Computed values

1. monoclinic Y<sub>6</sub>Ga<sub>6</sub>Se<sub>2</sub>S (space group C2/m): r²SCAN density ρ 5.766 g/cm³, mean nearest-neighbour distance 2.709 Å, a 7.094 Å, b 12.28 Å, unit-cell parameter c 7.912 Å, lattice angle β of the conventional cell 107.4 degrees